First-principles data

HSE06 gives an arsenic-for-oxygen substitution in α-quartz SiO₂ (P3₂21, No. 154) (μ_tot(q = +1) = 0 μB, μ_tot(q = 0) = 1 μB) (remark: the spin is unsure; a lower state was found; such values missed their lab check) an emission width at 0 K (electron capture at charge +1) of 0.59 eV and an emission width at 0 K (hole capture at charge 0) of 0.53 eV.

r²SCAN predicts that an O atom (bonded to 2 Ga and 1 Zn; 2.65 Å from the defect) at an O vacancy (charge 0; the missing O was bonded to 2 Ga and 1 Zn; nearest metals Ga at 1.6 Å, Ga at 1.7 Å, Zn at 2.6 Å, Ga at 3.3 Å and Zn at 3.5 Å) in low-density amorphous InGaZnO₄ (5.24 g/cm³) (remark: not checked against measurements; a learned potential made the glass; with the core hole its sign may differ) has an initial-state O 1s binding-energy shift (relative to its element's mean in the defect-free film) of -0.20 eV and an initial-state O 1s binding-energy shift (relative to the same atom without the defect) of 0.09 eV.

rev-vdW-DF2//r2SCAN+rVV10 predicts that tetrakis(tert-butoxo)hafnium adsorbed on a full inhibitor layer of butanethiol (bound by BuSH + OH* → C4H9S* + H2O; 3.3 per nm²), less one molecule per cell, on amorphous HfO₂ with 6.7 OH per 100 Å² of surface (1.19 nm² of surface per supercell) (remark: not checked against measurements; crowded by its periodic images; one patch of a glass that a learned potential made) has a molecular adsorption energy (negative if bound) of -0.85 eV.

HISS gives an osmium-for-silicon substitution in 4H-SiC (Si site with quasi-cubic stacking, spin magnetic moments of 1 μB in the +1 charge state and 0 μB in the 0 charge state, with the 0 state in a metastable atomic configuration) (remark: such barriers missed their lab check, and real ones can be far lower) a Marcus capture barrier (hole capture at charge 0) of 1.06 eV.

rev-vdW-DF2//r2SCAN+rVV10 gives HfCl4 adsorbed on a full inhibitor layer of butyltrihydroxysilane (bound by Si(nBu)(OH)3 + NH2* → SiC4H11O3* + NH3; 3.4 per nm²) on NH₂/NH-terminated amorphous Si₃N₄ (4.3 NH₂/nm², 4.3 NH/nm²) (1.16 nm² of surface per supercell) (remark: not checked against measurements; includes a rearrangement of the surface; it binds more strongly between the inhibitors; one patch of a glass that a learned potential made; the slab has a lower form) a molecular adsorption energy (negative if bound) of -0.72 eV.

PBEsol predicts that Ru_1 on Mo(100) (remark: a lower site may have been missed) has a distance to the nearest Mo atom (at the easiest hop's saddle) of 2.28 Å, a height above the clean surface's outermost atom (at the easiest hop's saddle) of 1.86 Å, a Bader charge (at the easiest hop's saddle) of -0.49 e and a magnitude of its Hirshfeld spin moment (at the easiest hop's saddle) of 0.00 μB.

CCSD(T) with measured sublimation enthalpies predicts that the reaction Ru(dmbd)(CO)3(g) + 4 chd(g) → Ru(s) + 2/3 dmbd(g) + 14/3 C6H6(g) + 1/3 CH3CCH(g) + 3 H2O(g) (chd: 1,3-cyclohexadiene, dmbd: 2,3-dimethylbutadiene) has a reaction enthalpy at 298 K of -2.00 eV.

PBEsol on rescaled r2SCAN geometries gives a free-standing 0.85 nm diameter [111] nanowire of Cu (Fm-3m) (31 atoms per repeat) (remark: not checked against measurements) an excess energy over the bulk crystal (0 K) of 0.679 eV/atom and an excess energy per nominal surface area (0 K) of 2.05 J/m².